| Crystal | Space group | Method | Result | experiment |
|---|---|---|---|---|
| hexagonal ThV2O7 | P6_3/mmc, #194 | r2SCAN+U | density 3.22 g/cm³; energy above competing phases 20 meV/atom | ThV2O7 (β, Pnnm): density = 5.15 g/cm³ |
| cubic Zr3Pd4Bi4 | P-43m, #215 | DFT-PBE | density 9.33 g/cm³; energy above competing phases 40 meV/atom; cohesive energy 4.46 eV/atom | - |
| cubic HfNiIr2 | Fm-3m, #225 | DFT-r2SCAN | density 17.02 g/cm³; energy above competing phases 272 meV/atom; cohesive energy 6.78 eV/atom; states at Fermi level 0.59 per eV per atom | - |
| monoclinic LaCuPdO4 | C2/c, #15 | DFT-PBE | density 6.92 g/cm³; energy above competing phases -14 meV/atom; cohesive energy 5.04 eV/atom; states at Fermi level 0.30 per eV per atom | - |
| rhombohedral CsHSO3 | R3m, #160 | DFT-PBE | density 3.08 g/cm³; energy above competing phases 93 meV/atom; cohesive energy 3.98 eV/atom | - |
| monoclinic YbLu2Te4 | P2/m, #10 | r2SCAN+rVV10 | density 7.63 g/cm³; energy above competing phases 6 meV/atom; cohesive energy 4.69 eV/atom; states at Fermi level 0.33 per eV per atom | - |
| rhombohedral Ag2AlCrO4 | R-3m, #166 | r2SCAN+U | density 6.49 g/cm³; energy above competing phases 7 meV/atom | - |
| tetragonal Mn2ZnP2 | P-4m2, #115 | DFT-r2SCAN | density 4.37 g/cm³; energy above competing phases 16 meV/atom; cohesive energy 3.39 eV/atom | - |